{"formula": "In5P4As", "sg": "No. 119", "xc": "revPBE+D3(BJ)", "calculated minimum direct band gap [eV]": 0.243}
{"formula": "LaB6", "sg": "Pm-3m", "case": "neutral La interstitial, 28-atom cell, La-rich", "xc": "rSCAN", "remark": "doubtful: it includes the strain energy of another functional's geometry", "formation energy [eV]": 10.29}